DFT results

PBEsol run on AgCo₇ (P4/mmm) (remark: doubtful: two programs disagree under PBEsol) finished: formation energy = 0.15 eV per atom